Computed values

| formula | space group | method | unscreened Drude plasma energy [eV] | minimum unscreened plasma energy over polarizations [eV] | first (lowest) plasmon energy [eV] | spectral width of the transmission window above the plasmon [eV] | solar absorptance of an opaque sample [%] | visible light transmission (VLT) through a 10 nm film [%] |
|---|---|---|---|---|---|---|---|---|
| tetragonal Li₂Nb₂OsIrGa₂ | P4̄m2 | r²SCAN | 3.68 | 3.61 | 0.89 | 0.00 | 52 | 19 |
| Y6SiSe2S3 | C2/m | r²SCAN | 4.25 | 3.98 | 1.91 | 0.00 | 46 | 66 |